First-principles data

compound	system	theory	remark	result
ZrCl4 adsorbed on the clean β-Si3N4(10-10) surface	associative (non-dissociative) adsorption at 0.76 nm⁻²	r²SCAN+rVV10	the gap nearly closes, so it's sensitive to the cell and method; at best metastable, as a reacted form is lower in r2SCAN+rVV10	closest bonding distance of adsorbate Cl to surface Si 2.37 Å; maximum adsorption-induced Zr–Cl bond length change 0.127 Å
atomic Cl adsorbed on Ni/Si-terminated NiSi(111) precovered with 1.9 dmap per nm²	1.54 nm² cell, dmap: 1-dimethylamino-2-propoxide	rev-vdW-DF2	the layer has a lower arrangement that the search missed	shortest interfacial Cl–Si bond, adsorbate Cl to surface Si 2.14 Å